Calculated properties

Q: What does DFT-r2SCAN give for triclinic Ge4Se5O3 (P1) (remark: doubtful: the cell and its end members may not have kept one structure)?
A: The energy of mixing from GeO2 and GeSe2 in the P41212 structure is 81.36 meV/atom.